Relaxed structures from a DFT study of HCOO adsorbed on Ru(10-15) precovered with 2.2 tmm per nm²

They can include metastable forms and reference structures, such as a clean host or a free molecule. Learned potentials proposed many of the starting structures, and made any amorphous part.

A slab (C13H19O2Ru80), relaxed in rev-vdW-DF2 with the first 40 atoms held:
114
Lattice="12.5651 0 0 -1.1695 10.7792 0 0 0 25" pbc="T T F"
Ru 6.883 0.747 6
Ru 6.591 3.442 6
Ru 6.299 6.136 6
Ru 6.006 8.831 6
Ru 0.308 0.034 6.134
Ru 0.016 2.728 6.134
Ru -0.276 5.423 6.134
Ru -0.569 8.118 6.134
Ru 4.544 1.856 6.803
Ru 4.252 4.551 6.803
Ru 3.96 7.246 6.803
Ru 3.667 9.941 6.803
Ru 10.535 1.143 6.937
Ru 10.242 3.838 6.937
Ru 9.95 6.533 6.937
Ru 9.657 9.227 6.937
Ru 2.498 0.271 7.607
Ru 2.205 2.966 7.607
Ru 1.913 5.661 7.607
Ru 1.621 8.355 7.607
Ru 8.196 2.252 7.741
Ru 7.903 4.947 7.741
Ru 7.611 7.642 7.741
Ru 7.318 10.337 7.741
Ru 0.159 1.381 8.411
Ru -0.134 4.075 8.411
Ru -0.426 6.77 8.411
Ru -0.718 9.465 8.411
Ru 6.149 0.667 8.544
Ru 5.857 3.362 8.544
Ru 5.564 6.057 8.544
Ru 5.272 8.752 8.544
Ru 10.385 2.49 9.214
Ru 10.092 5.185 9.214
Ru 9.8 7.88 9.214
Ru 9.508 10.574 9.214
Ru 3.81 1.777 9.348
Ru 3.518 4.471 9.348
Ru 3.225 7.166 9.348
Ru 2.933 9.861 9.348
Ru 8.344 0.907 10.013
Ru 8.052 3.594 10.014
Ru 7.763 6.298 10.007
Ru 7.463 8.995 10.019
Ru 1.76 0.189 10.112
Ru 1.474 2.88 10.137
Ru 1.175 5.577 10.126
Ru 0.892 8.279 10.127
Ru 5.991 2.017 10.8
Ru 5.716 4.707 10.775
Ru 5.413 7.413 10.769
Ru 5.109 10.099 10.783
Ru 11.993 1.295 10.928
Ru 11.681 4.009 10.934
Ru 11.391 6.682 10.944
Ru 11.103 9.383 10.925
Ru 3.921 0.432 11.619
Ru 3.638 3.125 11.603
Ru 3.333 5.823 11.635
Ru 3.046 8.533 11.633
Ru 9.613 2.398 11.747
Ru 9.323 5.111 11.722
Ru 9.079 7.807 11.691
Ru 8.765 10.499 11.717
Ru 1.301 4.221 12.326
Ru 1.017 6.975 12.321
Ru 0.684 9.605 12.328
Ru 1.587 1.579 12.383
Ru 6.96 6.165 12.445
Ru 7.556 0.838 12.462
Ru 7.278 3.506 12.469
Ru 6.706 8.889 12.499
Ru 11.774 2.624 13.088
Ru 11.363 8.057 13.124
Ru 10.948 10.731 13.113
Ru 5.011 4.662 13.221
Ru 11.594 5.369 13.157
Ru 4.693 7.282 13.237
Ru 5.238 1.964 13.327
Ru 4.421 10.037 13.305
C 2.174 2.205 14.4
C 7.429 8.737 14.546
H 1.774 3.22 14.608
H 9.162 5.754 14.722
H 8.059 7.851 14.678
C 3.599 2.137 14.777
H 7.949 9.671 14.786
C 10.173 5.365 14.861
C 4.277 0.898 15.032
H 1.596 1.486 15.001
C 4.432 3.318 14.962
H 3.858 4.284 14.986
C 6.071 8.612 15.02
H 2.511 10.758 14.951
C -0.04 5.649 15.148
O 11.834 0.145 15.173
O 11.575 2.396 15.159
H 10.229 4.34 15.235
C 11.232 6.277 15.188
C 5.473 7.311 15.23
C 11.055 7.728 15.194
H 0.852 6.275 15.258
C 5.29 9.801 15.261
H 6.172 6.494 15.447
H 0.046 4.634 15.546
H 10.052 8.075 15.471
H 5.873 10.701 15.498
C 11.625 1.263 15.73
H 5.195 3.272 15.749
H -0.725 8.293 15.715
H 5.01 0.903 15.842
H 4.581 7.301 15.874
H 4.438 9.644 15.935
H 11.467 1.252 16.825

A slab (C13H19O2Ru80), relaxed in rev-vdW-DF2 with the first 40 atoms held:
114
Lattice="12.5651 0 0 -1.1695 10.7792 0 0 0 25" pbc="T T F"
Ru 6.883 0.747 6
Ru 6.591 3.442 6
Ru 6.299 6.136 6
Ru 6.006 8.831 6
Ru 0.308 0.034 6.134
Ru 0.016 2.728 6.134
Ru -0.276 5.423 6.134
Ru -0.569 8.118 6.134
Ru 4.544 1.856 6.803
Ru 4.252 4.551 6.803
Ru 3.96 7.246 6.803
Ru 3.667 9.941 6.803
Ru 10.535 1.143 6.937
Ru 10.242 3.838 6.937
Ru 9.95 6.533 6.937
Ru 9.657 9.227 6.937
Ru 2.498 0.271 7.607
Ru 2.205 2.966 7.607
Ru 1.913 5.661 7.607
Ru 1.621 8.355 7.607
Ru 8.196 2.252 7.741
Ru 7.903 4.947 7.741
Ru 7.611 7.642 7.741
Ru 7.318 10.337 7.741
Ru 0.159 1.381 8.411
Ru -0.134 4.075 8.411
Ru -0.426 6.77 8.411
Ru -0.718 9.465 8.411
Ru 6.149 0.667 8.544
Ru 5.857 3.362 8.544
Ru 5.564 6.057 8.544
Ru 5.272 8.752 8.544
Ru 10.385 2.49 9.214
Ru 10.092 5.185 9.214
Ru 9.8 7.88 9.214
Ru 9.508 10.574 9.214
Ru 3.81 1.777 9.348
Ru 3.518 4.471 9.348
Ru 3.225 7.166 9.348
Ru 2.933 9.861 9.348
Ru 8.343 0.912 10.013
Ru 8.053 3.602 10.01
Ru 7.761 6.288 10.012
Ru 7.461 8.985 10.015
Ru 1.764 0.188 10.128
Ru 1.474 2.89 10.119
Ru 1.18 5.575 10.12
Ru 0.881 8.275 10.119
Ru 6.001 2.027 10.791
Ru 5.709 4.709 10.795
Ru 5.416 7.396 10.781
Ru 5.117 10.091 10.763
Ru 11.984 1.293 10.933
Ru 11.699 3.992 10.92
Ru 11.386 6.7 10.929
Ru 11.107 9.383 10.945
Ru 3.913 0.454 11.619
Ru 3.645 3.111 11.619
Ru 3.35 5.823 11.626
Ru 3.042 8.48 11.621
Ru 9.631 2.415 11.726
Ru 9.352 5.098 11.724
Ru 9.031 7.79 11.714
Ru 8.787 10.498 11.682
Ru 1.574 1.509 12.321
Ru 1.007 6.908 12.31
Ru 0.728 9.637 12.328
Ru 1.305 4.241 12.385
Ru 7.569 0.797 12.467
Ru 7.276 3.525 12.47
Ru 6.979 6.21 12.465
Ru 6.686 8.97 12.49
Ru 11.805 2.626 13.104
Ru 11.588 5.353 13.104
Ru 11.037 10.759 13.114
Ru 11.3 8.03 13.158
Ru 5.313 1.951 13.276
Ru 4.954 4.624 13.327
Ru 4.742 7.307 13.28
Ru 4.345 10.016 13.254
C 6.895 10.196 14.416
H 8.5 0.443 14.497
C 1.95 4.295 14.491
H 8.929 7.207 14.669
C 3.383 4.435 14.805
C 9.856 7.768 14.825
H 7.661 9.493 14.776
H 3.75 2.32 14.937
H 1.55 3.357 14.906
H 1.39 5.138 14.92
C 4.269 3.298 14.992
C 4.01 5.727 15.017
H 3.304 6.577 14.978
C 5.549 10.079 15.007
C 11.089 5.581 15.148
O 11.848 0.145 15.17
C 5.867 0.464 15.152
O 11.626 2.398 15.173
C 11.043 7.041 15.171
C -0.35 7.876 15.171
C 4.934 8.775 15.15
H 9.745 8.782 15.218
H 6.408 1.422 15.268
H 10.124 5.088 15.33
H 0.632 7.409 15.295
H 5.658 7.947 15.28
H -0.436 8.887 15.577
C 11.658 1.265 15.737
H 11.904 5.115 15.717
H 4.995 0.367 15.807
H 4.999 3.365 15.807
H 4.745 5.803 15.827
H 4.063 8.704 15.809
H 11.505 1.247 16.832

A slab (C13H19O2Ru80), relaxed in rev-vdW-DF2 with the first 40 atoms held:
114
Lattice="12.5651 0 0 -1.1695 10.7792 0 0 0 25" pbc="T T F"
Ru 6.883 0.747 6
Ru 6.591 3.442 6
Ru 6.299 6.136 6
Ru 6.006 8.831 6
Ru 0.308 0.034 6.134
Ru 0.016 2.728 6.134
Ru -0.276 5.423 6.134
Ru -0.569 8.118 6.134
Ru 4.544 1.856 6.803
Ru 4.252 4.551 6.803
Ru 3.96 7.246 6.803
Ru 3.667 9.941 6.803
Ru 10.535 1.143 6.937
Ru 10.242 3.838 6.937
Ru 9.95 6.533 6.937
Ru 9.657 9.227 6.937
Ru 2.498 0.271 7.607
Ru 2.205 2.966 7.607
Ru 1.913 5.661 7.607
Ru 1.621 8.355 7.607
Ru 8.196 2.252 7.741
Ru 7.903 4.947 7.741
Ru 7.611 7.642 7.741
Ru 7.318 10.337 7.741
Ru 0.159 1.381 8.411
Ru -0.134 4.075 8.411
Ru -0.426 6.77 8.411
Ru -0.718 9.465 8.411
Ru 6.149 0.667 8.544
Ru 5.857 3.362 8.544
Ru 5.564 6.057 8.544
Ru 5.272 8.752 8.544
Ru 10.385 2.49 9.214
Ru 10.092 5.185 9.214
Ru 9.8 7.88 9.214
Ru 9.508 10.574 9.214
Ru 3.81 1.777 9.348
Ru 3.518 4.471 9.348
Ru 3.225 7.166 9.348
Ru 2.933 9.861 9.348
Ru 8.347 0.902 10.02
Ru 8.046 3.593 10.013
Ru 7.769 6.302 10.024
Ru 7.495 8.981 10.03
Ru 1.759 0.195 10.115
Ru 1.483 2.885 10.12
Ru 1.182 5.585 10.117
Ru 0.894 8.28 10.118
Ru 5.415 7.402 10.738
Ru 5.993 2.014 10.778
Ru 5.688 4.707 10.824
Ru 5.12 10.1 10.779
Ru 11.7 4.002 10.946
Ru 11.382 6.686 10.943
Ru 11.981 1.299 10.96
Ru 11.108 9.373 10.957
Ru 3.915 0.43 11.622
Ru 3.634 3.118 11.64
Ru 3.347 5.825 11.627
Ru 3.058 8.503 11.648
Ru 9.642 2.407 11.701
Ru 9.357 5.068 11.675
Ru 8.782 10.503 11.7
Ru 9.011 7.786 11.87
Ru 1.575 1.535 12.333
Ru 1.287 4.226 12.329
Ru 0.985 6.943 12.333
Ru 0.718 9.625 12.338
Ru 7.593 0.807 12.5
Ru 7.254 3.516 12.461
Ru 6.975 6.21 12.475
Ru 6.61 8.873 12.456
Ru 11.903 2.654 13.123
Ru 11.609 5.365 13.109
Ru 11.384 8.066 13.148
Ru 11.056 10.768 13.144
Ru 4.381 10.003 13.249
Ru 5.296 1.925 13.256
Ru 4.625 7.348 13.275
Ru 4.979 4.631 13.362
C 8.573 7.277 13.985
H 7.823 6.443 14.23
H 8.184 8.187 14.477
C 8.273 0.706 14.566
C 9.87 6.885 14.611
H 2.306 4.748 14.684
H 9.459 4.75 14.659
C 10.266 5.491 14.738
H 7.744 10.612 14.74
H 8.779 1.653 14.791
C 3.343 4.469 14.91
C 6.905 0.594 15.023
O 11.47 2.476 15.145
O 11.736 0.231 15.163
C 6.139 1.805 15.215
C 3.945 6.923 15.236
C 10.669 7.931 15.171
C 5.136 10.081 15.246
H 3.466 3.459 15.307
C 4.254 5.494 15.304
H 2.874 7.169 15.263
H 6.766 2.677 15.42
H 10.189 8.874 15.437
C 5.604 5.046 15.47
H 5.835 9.268 15.474
H 10.954 5.28 15.574
C 11.48 1.343 15.713
H 6.367 5.797 15.687
H 11.499 7.636 15.822
H 5.268 1.721 15.885
H 4.524 7.534 15.941
H 4.232 10.067 15.872
H 5.763 4.085 15.953
H 11.241 1.322 16.792

A slab (C13H19O2Ru80), relaxed in rev-vdW-DF2 with the first 40 atoms held:
114
Lattice="12.5651 0 0 -1.1695 10.7792 0 0 0 25" pbc="T T F"
Ru 6.883 0.747 6
Ru 6.591 3.442 6
Ru 6.299 6.136 6
Ru 6.006 8.831 6
Ru 0.308 0.034 6.134
Ru 0.016 2.728 6.134
Ru -0.276 5.423 6.134
Ru -0.569 8.118 6.134
Ru 4.544 1.856 6.803
Ru 4.252 4.551 6.803
Ru 3.96 7.246 6.803
Ru 3.667 9.941 6.803
Ru 10.535 1.143 6.937
Ru 10.242 3.838 6.937
Ru 9.95 6.533 6.937
Ru 9.657 9.227 6.937
Ru 2.498 0.271 7.607
Ru 2.205 2.966 7.607
Ru 1.913 5.661 7.607
Ru 1.621 8.355 7.607
Ru 8.196 2.252 7.741
Ru 7.903 4.947 7.741
Ru 7.611 7.642 7.741
Ru 7.318 10.337 7.741
Ru 0.159 1.381 8.411
Ru -0.134 4.075 8.411
Ru -0.426 6.77 8.411
Ru -0.718 9.465 8.411
Ru 6.149 0.667 8.544
Ru 5.857 3.362 8.544
Ru 5.564 6.057 8.544
Ru 5.272 8.752 8.544
Ru 10.385 2.49 9.214
Ru 10.092 5.185 9.214
Ru 9.8 7.88 9.214
Ru 9.508 10.574 9.214
Ru 3.81 1.777 9.348
Ru 3.518 4.471 9.348
Ru 3.225 7.166 9.348
Ru 2.933 9.861 9.348
Ru 8.35 0.905 10.017
Ru 8.059 3.596 10.03
Ru 7.761 6.297 10.015
Ru 7.467 8.991 10.018
Ru 1.768 0.192 10.117
Ru 1.483 2.888 10.133
Ru 1.179 5.579 10.117
Ru 0.89 8.279 10.123
Ru 6.006 2.017 10.752
Ru 5.706 4.705 10.774
Ru 5.411 7.403 10.771
Ru 5.12 10.097 10.774
Ru 11.984 1.303 10.95
Ru 11.393 6.68 10.939
Ru 11.101 9.39 10.935
Ru 11.687 3.995 10.952
Ru 3.928 0.421 11.633
Ru 3.636 3.125 11.641
Ru 3.043 8.51 11.624
Ru 9.633 2.392 11.724
Ru 9.323 5.106 11.72
Ru 3.335 5.811 11.65
Ru 9.069 7.805 11.697
Ru 8.765 10.5 11.708
Ru 1.578 1.54 12.332
Ru 1.304 4.21 12.331
Ru 1.018 6.958 12.316
Ru 0.688 9.605 12.332
Ru 7.54 0.851 12.454
Ru 7.263 3.501 12.487
Ru 6.949 6.19 12.454
Ru 6.711 8.886 12.504
Ru 11.911 2.632 13.121
Ru 11.358 8.048 13.119
Ru 11.015 10.747 13.13
Ru 5.216 1.896 13.248
Ru 11.593 5.365 13.16
Ru 4.415 10.05 13.238
Ru 5.017 4.621 13.314
Ru 4.671 7.327 13.256
C 7.347 8.818 14.586
H 9.136 5.772 14.691
C 10.139 5.364 14.839
H 7.867 7.875 14.797
H 7.967 9.698 14.79
H 7.386 3.673 14.931
C 6.503 4.336 14.981
C 5.971 8.876 15.026
O 11.723 0.125 15.153
O 11.538 2.382 15.163
H 10.181 4.337 15.212
C -0.074 5.641 15.166
C 11.199 6.269 15.186
C 11.018 7.72 15.183
C 5.315 10.15 15.172
H 7.166 0.22 15.29
C 5.2 2.233 15.336
C 5.251 3.694 15.316
C 4.073 4.51 15.309
H 0.816 6.266 15.284
C 5.238 7.657 15.286
H 3.108 4.001 15.386
H 6.744 5.321 15.383
H 10.008 8.065 15.436
H 0.01 4.624 15.558
C 11.515 1.24 15.717
H 4.244 1.817 15.691
H 4.1 5.512 15.734
H 5.839 6.837 15.685
H -0.774 8.291 15.715
H 6.058 1.774 15.836
H 4.293 7.795 15.834
H 4.455 10.18 15.857
H 11.291 1.217 16.799

A slab (C12H18Ru80), relaxed in rev-vdW-DF2 with the first 40 atoms held:
110
Lattice="12.5651 0 0 -1.1695 10.7792 0 0 0 25" pbc="T T F"
Ru 6.883 0.747 6
Ru 6.591 3.442 6
Ru 6.299 6.136 6
Ru 6.006 8.831 6
Ru 0.308 0.034 6.134
Ru 0.016 2.728 6.134
Ru -0.276 5.423 6.134
Ru -0.569 8.118 6.134
Ru 4.544 1.856 6.803
Ru 4.252 4.551 6.803
Ru 3.96 7.246 6.803
Ru 3.667 9.941 6.803
Ru 10.535 1.143 6.937
Ru 10.242 3.838 6.937
Ru 9.95 6.533 6.937
Ru 9.657 9.227 6.937
Ru 2.498 0.271 7.607
Ru 2.205 2.966 7.607
Ru 1.913 5.661 7.607
Ru 1.621 8.355 7.607
Ru 8.196 2.252 7.741
Ru 7.903 4.947 7.741
Ru 7.611 7.642 7.741
Ru 7.318 10.337 7.741
Ru 0.159 1.381 8.411
Ru -0.134 4.075 8.411
Ru -0.426 6.77 8.411
Ru -0.718 9.465 8.411
Ru 6.149 0.667 8.544
Ru 5.857 3.362 8.544
Ru 5.564 6.057 8.544
Ru 5.272 8.752 8.544
Ru 10.385 2.49 9.214
Ru 10.092 5.185 9.214
Ru 9.8 7.88 9.214
Ru 9.508 10.574 9.214
Ru 3.81 1.777 9.348
Ru 3.518 4.471 9.348
Ru 3.225 7.166 9.348
Ru 2.933 9.861 9.348
Ru 8.35 0.905 10.016
Ru 8.058 3.596 10.028
Ru 7.761 6.297 10.017
Ru 7.467 8.991 10.017
Ru 1.768 0.19 10.115
Ru 1.484 2.89 10.13
Ru 1.178 5.582 10.114
Ru 0.891 8.277 10.122
Ru 6.005 2.018 10.751
Ru 5.703 4.706 10.778
Ru 5.409 7.403 10.77
Ru 5.118 10.096 10.774
Ru 11.97 1.303 10.93
Ru 11.676 3.996 10.948
Ru 11.397 6.681 10.943
Ru 11.088 9.384 10.936
Ru 3.927 0.423 11.634
Ru 3.636 3.123 11.641
Ru 3.042 8.51 11.624
Ru 9.625 2.394 11.744
Ru 9.322 5.106 11.722
Ru 3.333 5.81 11.652
Ru 9.067 7.802 11.702
Ru 8.757 10.495 11.73
Ru 1.572 1.54 12.327
Ru 1.3 4.21 12.328
Ru 1.017 6.958 12.319
Ru 0.681 9.605 12.334
Ru 7.538 0.851 12.456
Ru 7.262 3.5 12.483
Ru 6.945 6.191 12.455
Ru 6.706 8.885 12.504
Ru 11.894 2.615 13.083
Ru 11.353 8.056 13.128
Ru 11.002 10.765 13.087
Ru 5.218 1.896 13.249
Ru 11.601 5.353 13.162
Ru 4.411 10.05 13.239
Ru 5.02 4.619 13.318
Ru 4.664 7.326 13.255
C 7.325 8.803 14.591
H 9.163 5.683 14.719
H 7.839 7.858 14.803
H 7.948 9.682 14.795
C 10.18 5.311 14.861
H 7.362 3.685 14.966
C 6.475 4.341 15.011
C 5.948 8.87 15.032
C -0.038 5.65 15.159
C 11.22 6.246 15.188
C 11.005 7.695 15.194
C 5.301 10.149 15.177
H 7.156 0.215 15.298
C 5.179 2.23 15.338
C 5.223 3.691 15.323
H 10.244 4.292 15.257
C 4.041 4.501 15.296
H 0.841 6.293 15.262
C 5.208 7.656 15.291
H 3.078 3.987 15.357
H 6.703 5.328 15.415
H 9.984 8 15.458
H 0.081 4.642 15.568
H 4.221 1.808 15.681
H 4.057 5.503 15.721
H 5.801 6.834 15.697
H -0.802 8.266 15.747
H 6.034 1.772 15.843
H 4.26 7.801 15.831
H 4.438 10.183 15.857
